Calculated properties

r²SCAN+rVV10 shifted to the HSE06 gap run on C11H12N4O8Zn2 in P-1 finished: n (λ = 589 nm, E at 37° to c) = 1.57, n(589 nm) at 46° from the a axis = 1.85, principal refractive index at 589 nm (10° from b) = 1.94
r²SCAN+U shifted to the HSE06 gap run on Na2FeSnF6 in P1 finished: n(589 nm) at 50° from the a axis = 1.67, principal refractive index at 589 nm (21° from b) = 1.67, refractive index (589 nm, nearly ⊥ ab plane) = 1.69
r²SCAN shifted to the HSE06 gap run on Rb2Al2Sb2O7 in P-3m1 finished: refractive index at 589 nm (E ⊥ c) = 1.82, refractive index along the c axis at 589 nm = 1.75
r²SCAN shifted to the HSE06 gap + spin-orbit coupling run on Rb3Au2TlBi2 in Pm finished: n(589 nm) at 20° from the a axis = 2.55, nb(589 nm) = 3.52, n (λ = 589 nm, E at 42° to c) = 3.56
r²SCAN+rVV10 shifted to the HSE06 gap run on SnHgLi2Se4 in I-42m finished: refractive index at 589 nm (E ⊥ c) = 2.88, refractive index along the c axis at 589 nm = 2.87
r²SCAN+rVV10 shifted to the HSE06 gap run on BSeF in P2_1/m finished: n(589 nm) at 23° from the a axis = 1.84, n (λ = 589 nm, E at 46° to c) = 2.11, nb(589 nm) = 2.34
r²SCAN+rVV10 shifted to the HSE06 gap run on CaTlRbCl6 in P312 finished: refractive index at 589 nm (E ⊥ c) = 1.77, refractive index along the c axis at 589 nm = 1.74
r²SCAN shifted to the HSE06 gap run on AgY3O6 in P-1 finished: n(589 nm) at 36° from the a axis = 1.98, n (λ = 589 nm, E at 26° to c) = 2.48, principal refractive index at 589 nm (16° from b) = 2.59